r2SCAN meta-GGA predicts that an O atom (bonded to 2 In and 2 Zn; 2.76 Å from the defect) at an O vacancy holding two H (charge 0; as two H on metals; the missing O was bonded to 1 In and 3 Zn; nearest metals Zn at 1.9 Å, In at 2.0 Å, Zn at 2.1 Å, Zn at 2.9 Å and Zn at 3.1 Å) in InGaZnO$_4$ in a low-density amorphous state at 4.75 g/cm³ (remark: such values missed their lab check; a learned potential made the glass) has a quadrupole coupling C_Q of ¹⁷O of 2.30 MHz and a field-gradient asymmetry η of 0.51.